Calculated properties

compound; symmetry; case; method; remark; result
BaCaN4; C2; -2% biaxial strain in the (001) plane; PET-OMat-S (machine-learned potential); -; wavenumber of the lowest-lying optical phonon at the Brillouin zone centre (negative if imaginary) 110.8 cm-1
Al2Ga2P2NSb; Pmm2; -; PET-OMAD-S (machine-learned potential); -; wavenumber of the lowest-lying optical phonon at the Brillouin zone centre (negative if imaginary) 65.80 cm-1
GaGe2Sb; I-42d; at 6 GPa; r²SCAN; -; wavenumber of the lowest-lying optical phonon at the Brillouin zone centre (negative if imaginary) 53.12 cm-1
Mn2Bi; P4/nmm; -; HSE; "not the ground state; doubtful"; wavenumber of the lowest-lying optical phonon at the Brillouin zone centre (negative if imaginary) 46.30 cm-1
Rh3CuNi4; P4/mmm; on the lattice of Rh3CuAl4; MACE-MPA-0 (machine-learned potential); -; wavenumber of the lowest-lying optical phonon at the Brillouin zone centre (negative if imaginary) 77.54 cm-1
La3ZnIn2; P4/mmm; +1.5% biaxial strain in the (001) plane; GGA-PBEsol; -; wavenumber of the lowest-lying optical phonon at the Brillouin zone centre (negative if imaginary) 61.02 cm-1
Ra3CaO4; Cmmm; -; GGA-PBEsol; -; "wavenumber of the lowest-lying optical phonon at the Brillouin zone centre (negative if imaginary) -140.7 cm-1; average high-frequency dielectric constant 4.409; directionally averaged long-wavelength refractive index 2.100"
pyrite-type magnesium peroxide; -; under biaxial strain of -4.5% in the (001) plane; PBEsol+D3; -; wavenumber of the lowest-lying optical phonon at the Brillouin zone centre (negative if imaginary) 189.8 cm-1
Ga5N2Sb3; Imm2; -; PET-OMAD-S (machine-learned potential); -; wavenumber of the lowest-lying optical phonon at the Brillouin zone centre (negative if imaginary) -31.04 cm-1
NaLiTeO4; I-4; +1.6% uniaxial deformation along [110]; r²SCAN; -; wavenumber of the lowest-lying optical phonon at the Brillouin zone centre (negative if imaginary) 143.0 cm-1
NbGa; Cmcm; under biaxial strain of -1% in the (010) plane; HSE; -; wavenumber of the lowest-lying optical phonon at the Brillouin zone centre (negative if imaginary) 87.17 cm-1
YSc5WO12; P1; +2% (001) biaxial strain, out-of-plane dimension fixed; r²SCAN; -; "wavenumber of the lowest-lying optical phonon at the Brillouin zone centre (negative if imaginary) 115.2 cm-1; average high-frequency dielectric constant 4.684; directionally averaged long-wavelength refractive index 2.164"
Ba3TaN3; Cmcm; -; GGA-PBEsol; -; wavenumber of the lowest-lying optical phonon at the Brillouin zone centre (negative if imaginary) -60.10 cm-1
TaAu; Cmme; -; HSE; -; wavenumber of the lowest-lying optical phonon at the Brillouin zone centre (negative if imaginary) 44.50 cm-1
Mg2YSi2; P4/mmm; -; r²SCAN; -; wavenumber of the lowest-lying optical phonon at the Brillouin zone centre (negative if imaginary) 146.6 cm-1
silver hexathiohypodiphosphate; Imm2; -; MACE-MPA-0 (machine-learned potential); -; wavenumber of the lowest-lying optical phonon at the Brillouin zone centre (negative if imaginary) 46.09 cm-1